Calculated properties

B3LYP-D4/C-PCM with no outer waters predicts that [Ni(C6H6NO6)(H2O)2]⁻(aq) (octahedral, triplet, ligand bound by 1 amine N and 3 carboxyl O; ligand, in any protonation state: nitrilotriacetate) has a shortest bond length from Ni to the ligand's carboxyl O of 2.033 Å, a longest bond length from Ni to the ligand's carboxyl O of 2.068 Å, a bond length from Ni to the ligand's amine N of 2.091 Å, a shortest bond length from Ni to water of 2.108 Å and a longest bond length from Ni to water of 2.142 Å.